## Sr6Sb2AsP [P2_1/c]
r2SCAN+rVV10 results
electron effective mass along b: 0.22 m_0
effective electron mass at 2° to the a direction: 0.23 m_0
electron effective mass at 2° from the normal to the ab plane: 0.31 m_0

## BaMgO2 [Cmcm]
r²SCAN results
electron effective mass me* along the a direction: 0.32 m_0
electron effective mass along b: 0.76 m_0
electron effective mass me* along the c direction: 1.2 m_0

## C9H21O4P [P6_3]
r2SCAN+rVV10 results
electron effective mass me* along the c direction: 2.4 m_0

## U2I6Br [P1]
r2SCAN+U results
electron effective mass at 8° from the normal to the ab plane: 1.9 m_0
effective electron mass along a direction 6° from [010]: 5.8 m_0
effective electron mass at 5° to the a direction: 7.5 m_0

## C3H10Cl2N2 [P2_1/c]
r2SCAN+rVV10 results
effective electron mass at 3° to the a direction: 1.6 m_0
electron effective mass along b: 11 m_0
electron effective mass at 3° from the normal to the ab plane: 19 m_0

## RbCoInCl6 [C2]
r2SCAN+U+rVV10 results
electron effective mass along b: 4.7 m_0
electron effective mass me* along the a direction: 5.8 m_0

## Ca2Zr3O8 [C2/m]
r²SCAN results
effective electron mass at 8° to the c direction: 0.75 m_0
electron effective mass along b: 1.1 m_0
conduction-band effective mass 8° off the bc-plane normal: 3.1 m_0

## C11H18N2O2 [P-1]
r2SCAN+rVV10 results
electron effective mass me* along the a direction: 9.2 m_0
effective electron mass at 3° to the c direction: 48 m_0

## LiClO4 [Pnma]
r²SCAN results
electron effective mass me* along the a direction: 0.72 m_0
electron effective mass along b: 1.0 m_0
electron effective mass me* along the c direction: 1.0 m_0

## AgAlSiTe4 [I-4]
r2SCAN+rVV10 results
ab-plane effective electron mass: 0.59 m_0
electron effective mass me* along the c direction: 0.36 m_0

## Na3LiTeO5 [P-1]
r²SCAN results
effective electron mass at 25° to the [01−1] direction: 0.44 m_0
effective electron mass at 9° to the [1−1−1] direction: 0.51 m_0
effective electron mass at 17° to the a direction: 0.58 m_0

## SrAg2F4 [C2/m]
r²SCAN results
electron effective mass along b: 0.58 m_0
effective electron mass at 2° to the c direction: 0.62 m_0
conduction-band effective mass 2° off the bc-plane normal: 0.79 m_0

## Sr9Cu2Zn4O14 [C2/m]
r²SCAN results
electron effective mass along b: 0.37 m_0
effective electron mass at 4° to the a direction: 0.50 m_0
electron effective mass at 4° from the normal to the ab plane: 2.1 m_0

## Li3PaSn2Se6 [C2/m]
r²SCAN results
electron effective mass along b: 46 m_0
effective electron mass at 13° to the a direction: 46 m_0

## BeVSi2O6 [C2/c]
r2SCAN+U results
electron effective mass along b: 0.46 m_0
effective electron mass at 2° to the [10−1] direction: 0.53 m_0
electron effective mass at 20° from the normal to the ab plane: 0.61 m_0

## orthorhombic NdBO3
r²SCAN results
electron effective mass me* along the a direction: 1.1 m_0
electron effective mass along b: 2.0 m_0
electron effective mass me* along the c direction: 5.3 m_0

## Ba3CeCr2O9 [C2]
r2SCAN+U results
electron effective mass along b: 12 m_0
effective electron mass at 18° to the [101] direction: 34 m_0

## KGdTa2O7 [P4/mmm]
r²SCAN results
ab-plane effective electron mass: 0.37 m_0

## La7PCl12 [R-3]
r2SCAN+rVV10 results
ab-plane effective electron mass: 23 m_0
electron effective mass me* along the c direction: 0.43 m_0

## C7H7IN2O3 [P-1]
r2SCAN+rVV10 results
effective electron mass at 2° to the [101] direction: 1.3 m_0
effective electron mass at 8° to the [10−1] direction: 11 m_0
electron effective mass at 8° from the normal to the ac plane: 46 m_0

## CaMgBiI [R-3m]
r2SCAN+rVV10 results
ab-plane effective electron mass: 0.27 m_0
electron effective mass me* along the c direction: 2.4 m_0

## K2CuP [Cmcm]
r2SCAN+rVV10 results
electron effective mass me* along the c direction: 0.21 m_0
electron effective mass me* along the a direction: 0.76 m_0
electron effective mass along b: 0.83 m_0

## CsKHgS2 [Cmme]
r2SCAN+rVV10 results
electron effective mass along b: 0.30 m_0
electron effective mass me* along the c direction: 0.52 m_0
electron effective mass me* along the a direction: 0.69 m_0

## SrCaZnSb2 [Cmc2_1]
r2SCAN+rVV10 results
electron effective mass me* along the a direction: 0.13 m_0
electron effective mass me* along the c direction: 0.67 m_0
electron effective mass along b: 0.91 m_0